formula & case & method & result \\
\hline
cyclo[C(CHCH$_{2}$)CCCHCH]* + * → cyclo[C(CHCH)CCCHCH]* + H* over Ru(10$\bar{1}$5) & - & rev-vdW-DF2 & transition-state C–H bond length for the bond being broken 1.61 Å; magnitude of the imaginary frequency at the transition state in the rigid-slab approximation 921 cm-1; net atomic Bader charges summed over the adsorbate in the transition state -1.21 e; zero-point energy contribution to the forward activation barrier -0.16 eV \\
the reaction CH2CH2CH2C* → CHCH2CH2C* + H* on Ir(111) & - & rev-vdW-DF2 & transition-state C–H bond length for the bond being broken 1.54 Å; magnitude of the imaginary frequency at the transition state in the rigid-slab approximation 763 cm-1; net atomic Bader charges summed over the adsorbate in the transition state -0.33 e; zero-point energy contribution to the forward activation barrier -0.14 eV \\
the reaction Rh(acac)(cod)* → Rh(cyclo[CH2CH2CHCHCH2CHCHCH])(acac)* + H* on Rh(111) precovered with 3.8 NH per nm² & 1.57 nm² cell, acac: acetylacetonate, cod: 1,5-cyclooctadiene & rev-vdW-DF2 & transition-state C–H bond length for the bond being broken 1.52 Å; magnitude of the imaginary frequency at the transition state in the rigid-slab approximation 945 cm-1; net atomic Bader charges summed over the adsorbate in the transition state -0.54 e; zero-point energy contribution to the forward activation barrier -0.20 eV \\
reaction CH$_{3}$CH(CH$_{3}$)NC(CH$_{3}$)NC(CH$_{2}$)CH$_{2}$* + O* → CH$_{3}$C(CH$_{3}$)NC(CH$_{3}$)NC(CH$_{2}$)CH$_{2}$* + OH* on the Cu(111) surface & - & rev-vdW-DF2 & transition-state C–H bond length for the bond being broken 1.42 Å; forming H-O bond distance at the TS 1.15 Å; magnitude of the imaginary frequency at the transition state in the rigid-slab approximation 1024 cm-1; net atomic Bader charges summed over the adsorbate in the transition state -1.31 e; zero-point energy contribution to the forward activation barrier -0.16 eV \\